Computed values

At the HSE06 on r²SCAN geometries level, a Ga atom (bonded to 4 O; 3.34 Å from the defect) (the higher in coupling of 2 such) at an O vacancy (charge 0; the missing O was bonded to 3 Ga; nearest metals Ga at 1.4 Å, Ga at 1.5 Å, Ga at 2.3 Å, Ga at 3.3 Å and Ga at 3.3 Å) in a-Ga2O3 (remark: such values missed their lab check; a learned potential made the glass) shows a ⁷¹Ga quadrupolar coupling constant C_Q of 12.2 MHz.
At the r²SCAN molecular dynamics level, the recoil ejection of Pd from the surface of pristine palladium (111) surface (outermost palladium atom, bonded to 9 Pd neighbors in the surface, launched outward along the normal with 5.729 eV, 0.79 nm² surface cell at 0 K, one trajectory) shows a potential energy gain after 16.53 fs of 0.40 eV, a potential energy gain after 34.39 fs of 1.09 eV, a potential energy gain after 50.47 fs of 1.80 eV, a potential energy gain after 72.13 fs of 2.76 eV, a potential energy gain after 97.93 fs of 3.70 eV and a potential energy gain after 124.03 fs of 4.34 eV.
According to RPBE on r²SCAN+rVV10 geometries, a short-circuited Pt(111)/wurtzite Al0.67Sc0.33N(0001)/Pt(111) capacitor (8 cation planes thick, ordered alloy with zigzag chains of the rarer cation, fcc Pt strained to fit the film, abrupt single-domain model, polarized from bottom to top, with one added H atom in the bottom electrode, one per 55 Å², neutral cell) (remark: not checked against measurements) has a defect formation energy of the additional H, from H2 at 0 K, without corrections of 0.48 eV.
According to r²SCAN on r²SCAN+rVV10 geometries, a surface Al atom (bonded to 3 N and F; 1.8 Å below the adsorbate-free surface's top heavy atom) beside intact adsorbed ZrCl4 on AlN(0001) with 3/4 ML of F (1 ML = one per top-layer Al atom) (adsorption density 1.00 nm⁻²) (remark: the slab has an unscreened polarization field; a bond of the surface opens) has a ground-state Bader charge of Al of 2.43 e and a QTAIM charge of Al in the presence of the core hole, including the hole's charge of 2.69 e.
According to r²SCAN molecular dynamics, a struck O lattice atom in HfO2 (monoclinic baddeleyite structure with a < b < c and β = 99°, knocked-on atom with 3 bonded Hf neighbours, 192-atom cell, 0 K, initial velocity along [0.28 -0.91 -1], 45° from aiming at a bonded neighbour, path missing the O atom 2.5 Å ahead by 0.3 Å, single trajectory after a 39.1 eV recoil) (remark: the pseudopotentials are a few % off in the closest collision) has a potential energy increase ΔU with respect to the ideal lattice after 2.59 fs of 3.21 eV, a potential energy increase ΔU with respect to the ideal lattice after 3.64 fs of 6.30 eV, a potential energy increase ΔU with respect to the ideal lattice after 5.83 fs of 14.03 eV, a potential energy increase ΔU with respect to the ideal lattice after 8.3 fs of 18.14 eV, a potential energy increase ΔU with respect to the ideal lattice after 12.83 fs of 19.44 eV and a potential energy increase ΔU with respect to the ideal lattice after 19 fs of 16.11 eV.
According to LAK ΔSCF on r²SCAN geometries, an O atom (neighbours Ga at 1.84 Å (which has 4 O), Zn at 2.03 Å (4 O), In at 2.17 Å (6 O), In at 2.20 Å (6 O)) in amorphous mixed oxide of indium, gallium and zinc in the atomic proportions 2:1:3 (quenched structure 3, no defects) (remark: not checked against measurements; a learned potential made the glass) has an O 1s BE shift vs. mean O BE of the defect-free film of 0.07 eV.
According to RPBE-D3//r²SCAN+rVV10, CoCp(CO)2 adsorbed on bare GaAs(110) (coverage 0.74 per nm², intact) (remark: the same calculation in r2SCAN+rVV10 missed its lab check) has a ΔE_ads (negative means binding) of -0.61 eV.
According to HISS, a Co substitutional in C (space group Fd-3m, no. 227) (net spin moment: 2 μB for charge -1, 3 μB for charge -2) (remark: such values missed their lab check) has an energy released on relaxing charge state -1 from the equilibrium geometry of charge state -2 to its own of 0.24 eV, a Huang–Rhys S of the final charge state -1 after a vertical transition at the geometry of charge state -2 of 4.2, a ħΩ (charge -1, -1/-2 configuration coordinate) of 57 meV, an energy released on relaxing charge state -2 from the equilibrium geometry of charge state -1 to its own of 0.25 eV, a Huang–Rhys S of the final charge state -2 after a vertical transition at the geometry of charge state -1 of 4.4 and a ħΩ (charge -2, -1/-2 configuration coordinate) of 58 meV.